## CdPbBi2 (space group R-3m, rhombohedral)
r2SCAN+rVV10 results
volume per atom: 31 A^3/atom